Computed values

We ran PBE on a sheet of CdI2 (-0.8% biaxial strain in its plane) and found that its calculated band-gap energy is 2.47 eV.

When orthorhombic Sn2Cu3Ag3 (No. 25) (-0.5% equibiaxial strain in (001)) is calculated with revTPSS, the D(E) averaged from about 0.2 eV below to about 0.2 eV above EF is 0.265 states/eV per atom.